When the reaction Si-CH3 + CH3OH → Si-OCH3 + CH4 of one molecule with one Si-CH3 bond in porous organosilica glass (SiCOH) with Me/Si = 2/3 (simulation cell: Si27C18O45H54) (averaged over 3 representative bonds) is calculated with PBE0-D3(BJ) on r2SCAN+rVV10 geometries (remark: the same calculation in r2SCAN+rVV10 missed its lab check on reaction energies; the glass is a bond-switching model), the ΔE_rxn (vs. free molecule + empty glass, by-product removed to the gas phase, negative = favourable) is -1.12 eV.
We ran rev-vdW-DF2//r2SCAN+rVV10 on the reaction F* + H* → HF(g) (recombinative desorption) at the two atoms of one dimer (C-F and C-H) on otherwise H-terminated diamond(001)-(2×1) surface (periodic surface cell, 1.01 nm²) (remark: not checked against measurements) and found that its reaction energy to the separated products is 2.94 eV, its reaction energy to the adsorbed products, before desorption is 2.48 eV and its energy of desorption of the gaseous product is 0.45 eV.
We ran HSE06-D3(BJ)//r2SCAN+rVV10 on the etch step (*NH)2(*O)Si(OH) + HF(g) + NH3(g) → (*NH)(*O)SiF(OH) + *NH2 + NH3(g) (HF breaking the Si-N back bond, with NH3 as the proton's relay) on amorphous Si2N2O terminated with 1.7 NH2, 3.4 OH and 3.4 NH groups per nm² (at the silicon atom that originally has 1.62 and 1.66 Å Si-O bonds and 1.70 and 1.73 Å Si-N bonds, losing the 1.73 Å bond, 1.18 nm² per cell) (remark: not checked against measurements; its edge-sharing tetrahedra may be unusually reactive; one patch of a glass that a learned potential made; one site of one small amorphous model; the surface is metastable, as it has a lower form) and found that its net energy change from isolated reactants to isolated products is -1.09 eV, its energy change on forming the adsorbed products from the separated reactants is -1.27 eV and its desorption energy E_des of the volatile product is 0.18 eV.
We ran rev-vdW-DF2//r2SCAN+rVV10 on the reaction O-H* + O-Ta(NMe2)4* → (O)2Ta(NMe2)3* + HNMe2 (later ligand exchange; following O-H* + Ta(NMe2)5 → O-Ta(NMe2)4* + HNMe2; the grafted Ta is bonded to one O of the surface) on Si(100)-(2×1) with one Si–OH and one Si–H on every dimer (same-side OH ordering along the row) (slab area 1.18 nm² per cell) (remark: not checked against measurements; may be largely strain) and found that its reaction energy to the separated products is 0.00 eV, its reaction energy to the adsorbed products, before desorption is -0.47 eV and its volatile by-product desorption energy is 0.47 eV.
When the reaction O-AlBr2* + H2O → O-AlBr(OH)* + HBr (co-reactant's ligand exchange; following O-H* + AlBr3 → O-AlBr2* + HBr; the grafted Al is bonded to one O and two OH of the surface) on (0001)-oriented α-Al2O3 with a hydroxylated surface, 15.3 bridge-bonded OH per nm² (periodic surface cell, 1.37 nm²) is calculated with rev-vdW-DF2//r2SCAN+rVV10 (remark: not checked against measurements; other bonds change too), the E(separated products) − E(separated reactants) is 0.19 eV, the pre-desorption reaction energy, from separated reactants to adsorbed products is -0.45 eV and the energy of desorption of the gaseous product is 0.64 eV.
When HCOOH* → COOH* + H* on EtCp-precovered Ir(211) (1.6 EtCp/nm²) (cell cross-section 1.82 nm^2) is calculated with rev-vdW-DF2 (remark: not checked against measurements), the reaction energy with each species adsorbed separately is -1.03 eV.
We ran optB88-vdW//rev-vdW-DF2 on the elementary step *CH3CH2CH → *CH3CH2C + *H on tetragonal-phase MoSi2(110) with mixed Mo/Si termination (remark: not checked against measurements) and found that its reaction energy with each species adsorbed separately is -0.41 eV.
When the reaction Hf(cyclo[CCHCHCHCH])Cp(NH)Cl* → Hf(cyclo[CCHCHCHCH])Cp(NH)* + Cl* on Hf/N-terminated HfN(100) is calculated with optB88-vdW//rev-vdW-DF2 (remark: this method puts whole depositions too far uphill), the reaction energy with each species adsorbed separately is -0.43 eV.
We ran RPBE//rev-vdW-DF2 on the reaction Al(dmap)Cl2* → Al(dmap)Cl* + Cl* on Al/Cu-terminated η2-CuAl(001) (axes b < c < a) (dmap: 1-dimethylamino-2-propoxide) (remark: this method puts whole depositions too far uphill) and found that its reaction energy with each species adsorbed separately is -0.37 eV.
We ran rev-vdW-DF2 on r2SCAN+rVV10 geometries on the reaction Si-C + HCl → Si-Cl + H-C of one molecule with one Si-C bond in a-SiCN:H (21 at.% H, Si46N32C26H28) (attack at Si bearing 2 N and 2 C, at one 1.94 Å bond selected for a low-energy TS, leaving C attached to 4 Si with its other bonds at 85°, 91° and 134° to this one) (remark: the same calculation in r2SCAN+rVV10 missed its lab check on reaction energies; the glass is a bond-switching model; this glass's gap and easiest reactions may be those of defects) and found that its energy change on reaction, starting from the free gas and the gas-free glass (negative when favoured) is -0.02 eV.
We ran rev-vdW-DF2 on r2SCAN+rVV10 geometries on the reaction S-S + HBr → S-Br + H-S of one molecule with one S-S bond in GeS2 in non-crystalline form (at one 2.06 Å bond picked for a low product, with the attacked S bonded to 1 S and 1 Ge, and the leaving S to 1 S and 1 Ge at an angle of 114° to the bond) (remark: the same calculation in r2SCAN+rVV10 missed its lab check on reaction energies; a learned potential made the glass) and found that its energy change on reaction, starting from the free gas and the gas-free glass (negative when favoured) is -0.61 eV.
When the reaction Si-O + NH3 → Si-NH2 + H-O of one molecule with one Si-O bond in compacted SiO2 glass (local geometry of one site selected for a low transition state: Si–O 1.64 Å, Si–O–Si 122°, 4 O nearest neighbours at the attacked Si, 2 Si at the leaving O) is calculated with r2SCAN+rVV10 (remark: this method missed its lab check on reaction energies; the glass is a bond-switching model), the energy change on reaction, starting from the free gas and the gas-free glass (negative when favoured) is -0.05 eV.
When the reaction SiCl* → Cl* + Si* on Ru/Si-terminated CsCl-type RuSi(110) precovered with 14.4 Si per nm² (cell cross-section 0.97 nm^2) is calculated with RPBE//rev-vdW-DF2 (remark: not checked against measurements; the surface itself rearranges; an adsorbed state may be short-lived), the reaction energy with each species adsorbed separately is -0.01 eV.
When the ligand transfer F* + AlCl(CH3)2 → Cl* + AlF(CH3)2, which hands Cl to the added Zn atom (originally bonded to 5 F) on ZnF2(110) with one added ZnF2 unit (1.65 nm^2 surface supercell) is calculated with RPBE//r2SCAN+rVV10 (remark: not checked against measurements; the product has a lower form), the energy of reaction between the separated reactants and the separated products is -0.80 eV and the ΔE_des of the gaseous product is 0.84 eV.
When cleavage of hydrogen from surface-bound CH3C(CH3)NCHCH2, with CH3C(CH3)NCHCH and H both staying adsorbed, on Ni2Al3(10-11) terminated by aluminum is calculated with RPBE//rev-vdW-DF2 (remark: not checked against measurements), the reaction energy with each species adsorbed separately is 0.35 eV.
We ran optB88-vdW//rev-vdW-DF2 on N2H4* → 2 NH2* on NH-precovered Mo(321) (12.6 NH/nm²) (cell cross-section 1.11 nm^2) (remark: not checked against measurements) and found that its reaction energy with each species adsorbed separately is -3.94 eV.